## S on Se's site in free-standing monolayer 1T-HfSe2
HSE06 hybrid DFT results
remark: a lower bound, as the guest's own compounds aren't counted; not checked against measurements
E_f(q = 0), Hf-rich, μ_S = μ(α-S): -2.66 eV
E_f(q = 0), Se-rich, μ_S = μ(α-S): -0.34 eV

## B atom at the [1-210]-axis symmetric tilt grain boundary on the (10-11) plane of hcp Ru, most stable site, one solute atom per 0.66 nm²
r2SCAN meta-GGA results
nearest Ru neighbour distance from the B solute: 2.02 angstrom
B solute charge from Bader analysis: -0.09 e
Voronoi volume of the B solute: 9.0 Å^3

## clean (110) surface of RuAl, Cl atom (bonded to Al and 2 Ru of the surface; one of 2 alike) of reacted SnCl4 (split into Cl2Sn (on Ru) and 2 × Cl (on Al and Ru)), coverage 1.00 per nm²
PBEsol ΔSCF on r2SCAN+rVV10 geometries results
remark: not checked against measurements; other products may be lower
ΔBE(Cl 2p3/2) vs. Cl bonded to Sn in SnCl4(g) (adsorbate-free surface work function Φ added): -2.49 eV

## gas-phase dissociation C6H5I⁺ → Ph + I⁺, parent molecule: iodobenzene
ωB97M-V//ωB97X-D3(BJ) results
remark: not checked against measurements
E_diss at 0 K: 4.51 eV

## diamond cubic Si, point defect Ru_Si, neutral
DFT (PBEsol) results
remark: from a small supercell, whose images affect the defect strongly
nearest-neighbor Ru–Si distance (4 Si atoms): 2.30 angstrom
stretching force constant between ruthenium and each of its 4 nearest silicon atoms: 10.3 eV/Å²

## amorphous InGaZnO4 generated with a cooling rate of 270 K/ps, O atom (neighbours Zn at 1.99 Å (which has 3 O), Ga at 1.99 Å (5 O), Ga at 2.05 Å (5 O), In at 2.20 Å (6 O); 2.74 Å from the defect) at an O vacancy (charge 0; the missing O was bonded to 1 Ga and 2 Zn; nearest metals Ga at 1.5 Å, Zn at 1.7 Å, Zn at 1.9 Å, Ga at 2.7 Å and Ga at 2.7 Å)
r2SCAN ΔSCF results
remark: not checked against measurements; a learned potential made the glass; includes a lasting rearrangement of the glass
O 1s core-level binding energy shift relative to the O average in the defect-free film: 0.48 eV

## gaseous InF2Br
rev-vdW-DF2//r2SCAN+rVV10 results
remark: only r2SCAN+rVV10 has a lab check's verdict
ΔE for 2 monomers → dimer, per dimer: -1.79 eV

## the reaction CHOH* → CH* + OH* on Co/Si-terminated CoSi2(110)
harmonic transition-state theory on optB88-vdW//rev-vdW-DF2 results
remark: the same calculation in rev-vdW-DF2 missed its lab check on barriers
base-10 logarithm of the forward reaction rate constant in s⁻¹ at 200 °C: 6.3
base-10 logarithm of the forward reaction rate constant in s⁻¹ at 300 °C: 7.4
base-10 logarithm of the forward reaction rate constant in s⁻¹ at 400 °C: 8.2
base-10 logarithm of the per-site reverse rate constant in s⁻¹ at 300 °C and unit coverages: -4.2